Simulation summary

Q: What does transition-state theory on r²SCAN+rVV10 give for the reaction Ru(dmbd)(CO)3 → Ru(dmbd)(CO)2* + CO* (Ru(dmbd)(CO)3 = tricarbonyl(2,3-dimethylbutadiene)ruthenium) at a full inhibitor layer of 3-hexyne (bound by hexyne → C6H9* + ½ H2; 2.7 per nm²), less one molecule per cell, on clean Cu(111) (1.48 nm² slab cell, gas phase at 10 Pa) (remark: not checked against measurements; from a constrained structure, not a true saddle; the inhibitors move aside, over an unknown barrier; the top may be a constrained point on the way into the layer; with estimated vibrations)?
A: The Arrhenius parameter Ea for the rate constant from the adsorbed state at 250 °C is 1.00 eV, the log10(ν / s⁻¹) of the reaction out of the adsorbed state at 250 °C is 12.1, the log10 of the first-order rate constant for reaction of the adsorbed species, in s⁻¹, at 250 °C is 2.5, the log10 of the reverse rate constant in s⁻¹ at 250 °C is 4.3 and the log10 of the site-normalized forward reaction rate in s⁻¹ at 250 °C, treating the reaction as irreversible is -4.4.

Task: estimate the transition-state theory on rev-vdW-DF2//r²SCAN+rVV10 result for the reaction O-H* + MoCl5 → O-MoCl4* + HCl at a full inhibitor layer of HCOOH (bound by HCOOH + OH* → CHO2* + H2O; 4.5 per nm²), less one molecule per cell, on amorphous Al2O3 with 7.2 OH per nm² (1.11 nm² cell, gas at 10 Pa) (remark: not checked against measurements; one patch of a glass that a learned potential made; the slab has a lower form; with estimated vibrations).
Answer: Arrhenius parameter Ea for the rate constant from the adsorbed state at 400 °C 2.03 eV, log10 of the first-order rate constant for reaction of the adsorbed species, in s⁻¹, at 400 °C -2.0, log10 of the reverse rate constant in s⁻¹ at 400 °C 5.5 and log10 of the reactive sticking probability at 400 °C -9.8

Q: What does transition-state theory on r²SCAN+rVV10 give for the reaction O-[C5H13O2Si]* + Hf(OtBu)4 → O-Hf(OtBu)3* + [C5H13O2Si]OtBu* (Hf(OtBu)4 = tetrakis(tert-butoxo)hafnium) at a full inhibitor layer of trimethoxy(propyl)silane (bound by Si(nPr)(OMe)3 + H* → SiC5H13O2* + CH4O; 2.5 per nm²) on amorphous HfO2 with 6.7 OH per 100 Å² of surface (1.19 nm² slab cell, gas phase at 10 Pa) (remark: not checked against measurements; a higher saddle may lie on the way; an unconfirmed saddle; crowded by its periodic images; one patch of a glass that a learned potential made; with estimated vibrations)?
A: The Arrhenius parameter Ea for the rate constant from the adsorbed state at 250 °C is 2.99 eV, the log10(ν / s⁻¹) of the reaction out of the adsorbed state at 250 °C is 8.8, the log10 of the first-order rate constant for reaction of the adsorbed species, in s⁻¹, at 250 °C is -20.0 and the log10 of the site-normalized forward reaction rate in s⁻¹ at 250 °C, treating the reaction as irreversible is -29.1.

Q: What does transition-state theory on rev-vdW-DF2//r²SCAN+rVV10 give for the reaction O-H* + HfI4 → O-HfI3* + HI on amorphous SiO2 with 4.1 OH per 100 Å² of surface (1.45 nm² slab cell, gas phase at 10 Pa) (remark: this method missed its lab check on sticking probabilities; one patch of a glass that a learned potential made; the adsorbed and transition states count from slightly different forms of the surface; the slab has a lower form)?
A: The Arrhenius parameter Ea for the rate constant from the adsorbed state at 250 °C is 0.38 eV and the log10 of the first-order rate constant for reaction of the adsorbed species, in s⁻¹, at 250 °C is 10.1.

Task: estimate the transition-state theory on rev-vdW-DF2//r²SCAN+rVV10 result for the reaction MoO2Cl2 → MoO2Cl* + Cl* at a full inhibitor layer of HCOOH (bound by HCOOH → CHO2* + ½ H2; 7.2 per nm²), less one molecule per cell, on clean Mo(110) (1.54 nm² slab cell, gas phase at 10 Pa) (remark: not checked against measurements; with estimated vibrations).
Answer: Arrhenius parameter Ea for the rate constant from the adsorbed state at 400 °C 0.79 eV, log10 of the first-order rate constant for reaction of the adsorbed species, in s⁻¹, at 400 °C 7.3, log10 of the reverse rate constant in s⁻¹ at 400 °C 12.6 and log10 of the site-normalized forward reaction rate in s⁻¹ at 400 °C, treating the reaction as irreversible 4.1

Task: estimate the transition-state theory on ωB97M-V//r²SCAN+rVV10 result for the reaction C3H9Si* + H2 → C3H10Si + H* at a full inhibitor layer of (dimethylamino)trimethylsilane (bound by SiMe3(NMe2) + H* → SiC3H9* + C2H7N; 2.0 per nm²) on β-Si3N4(0001) with 6.0 OH and 6.0 NH per nm² (1.50 nm² cell, gas at 10 Pa) (remark: r2SCAN+rVV10 missed its lab check on layers' densities and losses; the slab has a lower form).
Answer: Arrhenius parameter Ea for the rate constant from the adsorbed state at 250 °C 2.76 eV, log10 of the first-order rate constant for reaction of the adsorbed species, in s⁻¹, at 250 °C -17.2, log10 of the reverse rate constant in s⁻¹ at 250 °C -3.9, activation energy from the local Arrhenius slope for gaseous product desorption at 250 °C 0.40 eV, log10[k_des(product) (s⁻¹)] at 250 °C 11.9 and log10 of the reactive sticking probability at 250 °C -29.3

Task: estimate the transition-state theory on optB88-vdW//r²SCAN+rVV10 result for the reaction O-H* + Ru(dmbd)(CO)3 → O-Ru(CO)3(dmbd·H)* (Ru(dmbd)(CO)3 = tricarbonyl(2,3-dimethylbutadiene)ruthenium) on amorphous MoO3, OH coverage 4.1 nm⁻² (native MoOx model) (1.46 nm² slab cell, gas phase at 10 Pa) (remark: r2SCAN+rVV10 missed its lab check on sticking probabilities; a lower path may exist; a structure isn't fully relaxed; an electron probably moves on adsorption; one patch of a glass that a learned potential made; the path was followed in a higher electronic state).
Answer: Arrhenius parameter Ea for the rate constant from the adsorbed state at 250 °C 0.75 eV, log10 of the first-order rate constant for reaction of the adsorbed species, in s⁻¹, at 250 °C 6.3 and log10 of the site-normalized forward reaction rate in s⁻¹ at 250 °C, treating the reaction as irreversible 1.8

Q: What does transition-state theory on optB88-vdW//r²SCAN+rVV10 give for the reaction RuO4 → RuO3* + O* at a full inhibitor layer of ethanethiol (bound by EtSH → C2H5S* + ½ H2; 6.3 per nm²), less one molecule per cell, on clean Ru(0001) (1.57 nm² slab cell, gas phase at 10 Pa) (remark: not checked against measurements; an unconfirmed saddle; its electronic state is in doubt; the inhibitors move aside, over an unknown barrier; with estimated vibrations)?
A: The Arrhenius parameter Ea for the rate constant from the adsorbed state at 250 °C is 0.41 eV and the log10 of the first-order rate constant for reaction of the adsorbed species, in s⁻¹, at 250 °C is 9.3.

Task: estimate the transition-state theory on r²SCAN+rVV10 result for the reaction [C2H3O2]* + WCl5 → Cl* + [C2H3O2]WCl4* at a full inhibitor layer of acetic acid (bound by AcOH → C2H3O2* + ½ H2; 7.4 per nm²) on clean W(110) (1.48 nm² slab cell, gas phase at 10 Pa) (remark: not checked against measurements; from a constrained structure, not a true saddle; the adsorbed precursor is ionized, so this holds only at about one per cell; with estimated vibrations).
Answer: Arrhenius parameter Ea for the rate constant from the adsorbed state at 400 °C 4.05 eV, log10(ν / s⁻¹) of the reaction out of the adsorbed state at 400 °C 12.6 and log10 of the first-order rate constant for reaction of the adsorbed species, in s⁻¹, at 400 °C -17.7

Task: estimate the transition-state theory on r²SCAN+rVV10 result for the reaction MoO2Br2 → MoO2Br* + Br* on bare TiN(100) (1.16 nm² cell, gas at 10 Pa) (remark: this method missed its lab check on sticking probabilities).
Answer: Arrhenius parameter Ea for the rate constant from the adsorbed state at 250 °C 0.67 eV, log10(ν / s⁻¹) of the reaction out of the adsorbed state at 250 °C 12.6, log10 of the first-order rate constant for reaction of the adsorbed species, in s⁻¹, at 250 °C 6.1, log10 of the reverse rate constant in s⁻¹ at 250 °C 10.8 and log10 of the site-normalized forward reaction rate in s⁻¹ at 250 °C, treating the reaction as irreversible 4.1

Task: estimate the transition-state theory on rev-vdW-DF2//r²SCAN+rVV10 result for the reaction O-H* + Ru(chd)(CO)3 → O-Ru(CO)3(chd·H)* (Ru(chd)(CO)3 = tricarbonyl(1,3-cyclohexadiene)ruthenium) on amorphous TiO2 with 4.1 OH per 100 Å² of surface (1.46 nm² slab cell, gas phase at 10 Pa) (remark: this method missed its lab check on sticking probabilities; one patch of a glass that a learned potential made).
Answer: Arrhenius parameter Ea for the rate constant from the adsorbed state at 250 °C 0.82 eV, log10 of the first-order rate constant for reaction of the adsorbed species, in s⁻¹, at 250 °C 4.0, log10 of the reverse rate constant in s⁻¹ at 250 °C 5.7 and log10 of the site-normalized forward reaction rate in s⁻¹ at 250 °C, treating the reaction as irreversible -3.2

Task: estimate the transition-state theory on optB88-vdW//r²SCAN+rVV10 result for the reaction Ru(EtCp)2 → C14H17Ru* + H* (by C-H scission; Ru(EtCp)2 = bis(ethylcyclopentadienyl)ruthenium) at a full inhibitor layer of acetylacetone (enol) (bound by Hacac → C5H7O2* + ½ H2; 2.7 per nm²), less one molecule per cell, on clean Co(0001) (1.47 nm² slab cell, gas phase at 10 Pa) (remark: not checked against measurements; an unconfirmed saddle; the inhibitors move aside, over an unknown barrier; with estimated vibrations).
Answer: Arrhenius parameter Ea for the rate constant from the adsorbed state at 250 °C 0.61 eV, log10 of the first-order rate constant for reaction of the adsorbed species, in s⁻¹, at 250 °C 7.2, log10 of the reverse rate constant in s⁻¹ at 250 °C 8.7 and log10 of the reactive sticking probability at 250 °C -1.1

Q: What does transition-state theory on ωB97M-V//r²SCAN+rVV10 give for the reaction O-H* + Hf(NMe2)4 → O-Hf(NMe2)3* + HNMe2 (Hf(NMe2)4 = tetrakis(dimethylamido)hafnium) on hydroxylated m-ZrO2(-111), bridging OH coverage 4.5 nm⁻² (1.33 nm² slab cell, gas phase at 10 Pa) (remark: r2SCAN+rVV10 missed its lab check on sticking probabilities; includes a rearrangement of the surface)?
A: The Arrhenius parameter Ea for the rate constant from the adsorbed state at 250 °C is 0.56 eV and the log10 of the first-order rate constant for reaction of the adsorbed species, in s⁻¹, at 250 °C is 7.9.

Task: estimate the transition-state theory on r²SCAN+rVV10 result for the reaction O-H* + MoCl5 → O-MoCl4* + HCl at a full inhibitor layer of acetic acid (bound by AcOH + OH* → C2H3O2* + H2O; 5.6 per nm²), less one molecule per cell, on Cu2O(100) with 5.6 bridging OH/nm² (model of native copper oxide) (1.43 nm² slab cell, gas phase at 10 Pa) (remark: not checked against measurements; an unconfirmed saddle; with estimated vibrations).
Answer: Arrhenius parameter Ea for the rate constant from the adsorbed state at 400 °C 1.20 eV, log10(ν / s⁻¹) of the reaction out of the adsorbed state at 400 °C 13.2, log10 of the first-order rate constant for reaction of the adsorbed species, in s⁻¹, at 400 °C 4.2 and log10 of the reactive sticking probability at 400 °C -0.1

Task: estimate the transition-state theory on optB88-vdW//r²SCAN+rVV10 result for the reaction MoO2Cl2 → MoO2Cl* + Cl* at a full inhibitor layer of ethanol (bound by EtOH → C2H5O* + ½ H2; 4.2 per nm²), less one molecule per cell, on clean Pt(111) (1.67 nm² slab cell, gas phase at 10 Pa) (remark: not checked against measurements; a lower path may exist; from a constrained structure, not a true saddle; the top may be a constrained point on the way into the layer; with estimated vibrations).
Answer: Arrhenius parameter Ea for the rate constant from the adsorbed state at 400 °C 1.01 eV, log10 of the first-order rate constant for reaction of the adsorbed species, in s⁻¹, at 400 °C 6.0, log10 of the reverse rate constant in s⁻¹ at 400 °C 6.2 and log10 of the site-normalized forward reaction rate in s⁻¹ at 400 °C, treating the reaction as irreversible -0.5

Task: estimate the transition-state theory on r²SCAN+rVV10 result for the reaction O-H* + hexyne → O-(hexyne·H)* (hexyne = 3-hexyne) on amorphous Ta2O5 with 4.7 OH per nm² (1.27 nm² cell, gas at 10 Pa) (remark: this method missed its lab check on sticking probabilities; a lower path may exist; one patch of a glass that a learned potential made; the saddle may be that of another motion; the slab has a lower form).
Answer: Arrhenius parameter Ea for the rate constant from the adsorbed state at 250 °C 1.42 eV, log10(ν / s⁻¹) of the reaction out of the adsorbed state at 250 °C 11.5, log10 of the first-order rate constant for reaction of the adsorbed species, in s⁻¹, at 250 °C -2.1, log10 of the reverse rate constant in s⁻¹ at 250 °C -7.6 and log10 of the reactive sticking probability at 250 °C -10.7

Q: What does transition-state theory on r²SCAN+rVV10 give for the reaction Si-H* + SiH3Me → Si-SiH2Me* + H2 (SiH3Me = methylsilane) on Si(110), with one H on each top Si atom (1.25 nm² cell, gas at 10 Pa) (remark: this method missed its lab check on sticking probabilities; a lower path may exist)?
A: The Arrhenius parameter Ea for the rate constant from the adsorbed state at 250 °C is 2.39 eV, the log10(ν / s⁻¹) of the reaction out of the adsorbed state at 250 °C is 11.8, the log10 of the first-order rate constant for reaction of the adsorbed species, in s⁻¹, at 250 °C is -11.2, the log10 of the reverse rate constant in s⁻¹ at 250 °C is -12.4 and the log10 of the reactive sticking probability at 250 °C is -24.8.